Computed values

Within a search for surface states (r2SCAN), MgCdZn2Be4Te8 [P1, triclinic] (remark: may differ on a face or cut of like energy) is found to have a computed intrusion of empty surface bands into the bulk gap of 0.05 eV, a computed intrusion of filled surface bands into the bulk gap of 0.00 eV and a computed total extent of surface states into the band gap of 0.05 eV.
Within a search for surface states (r2SCAN+rVV10), MgBe4Se2S3 [C2, monoclinic] (remark: may differ on a face or cut of like energy) is found to have a computed intrusion of empty surface bands into the bulk gap of 0.17 eV, a computed intrusion of filled surface bands into the bulk gap of 0.00 eV and a computed total extent of surface states into the band gap of 0.17 eV.
stannite Cu2HgGeS4 [I-42m] was studied in a search for surface states (r2SCAN) (remark: a narrow gap among heavy atoms, without spin-orbit coupling), where its computed intrusion of empty surface bands into the bulk gap equals 0.00 eV, its computed intrusion of filled surface bands into the bulk gap equals 0.00 eV and its computed total extent of surface states into the band gap equals 0.00 eV.
Within a search for surface states (r2SCAN), Be2Ga5P5Se2 [Pmn2_1, orthorhombic] (remark: may differ on a face or cut of like energy) is found to have a computed intrusion of empty surface bands into the bulk gap of 0.04 eV, a computed intrusion of filled surface bands into the bulk gap of 0.00 eV and a computed total extent of surface states into the band gap of 0.04 eV.